1. Sc3Y5 (space group P4mm), point defect v_Sc^0 (next to 6 Sc and 6 Y), simulation box of 32 atoms: HSE06 N(E) within ~0.4 eV of EF 1.409 states/eV per atom
2. NiSn (space group P6/mmm), (10-11) surface, t_film = 11.4 Å: PBEsol workfunction 4.6 eV
3. H6K2NiPd (space group P-3m1): PBEsol elastic stiffness constant C33 184.7 GPa, elastic stiffness constant C44 6.24 GPa, VRH Poisson's ratio 0.284
4. L10 IrV (space group P4/mmm), (101) surface, t_film = 4.4 Å: PBEsol+DMFT max. long-lived d moment (PM state) 0.600 μB, maximum short-time (τ = 0) d-shell moment 1.996 μB, quasiparticle mass enhancement 1.482
5. Co2Fe7 (space group P-3m1): HSE06 (remark: doubtful: it includes the strain energy of another functional's geometry) ΔEf -0.2 eV per atom
6. GaIn5S2Se4 (space group P3m1), point defect Ga_i^0, simulation box of 36 atoms: r2SCAN+rVV10 calculated largest Eg near the Fermi energy 0.979 eV, calculated HOMO-LUMO energy gap ΔEHL 0.000 eV
7. FeLiO6Pb2 (space group R3), point defect Li_Pb^0 (site 1 of 2), simulation box of 40 atoms: r2SCAN (remark: doubtful: the cells may be in different spin or electronic states, so their differences needn't come from the stated change) mean outward displacement of first-shell atoms from the defect site 0.081 Å, largest atomic shift in the host crystal 0.250 Å
8. alpha-magnesium sesquicarbide, point defect Pb_Mg, 1 out of 16: LDA (remark: doubtful: it includes the strain energy of another functional's geometry) substitution energy E_sub 3.5 eV
9. Rb2CoI4 (space group P21/m), neutral I vacancy (site 1 of 3), 28-atom cell, from the pure elements: PBEsol defect formation energy 2.0 eV
10. Ba2As (space group I4/mmm), (100) surface, 7.4 Å film: HSE06 calculated bandgap 0.0 eV
11. MgNi2Pd2Pt4 (space group Imm2): PBEsol magnetic moment 0.1 Bohr magnetons per atom
12. tantalum(V) oxide (space group Pmmn), point defect In_Ta, 12.5% In doping: MGGAC largest local magnetic moment (spin contribution) 0.209 μB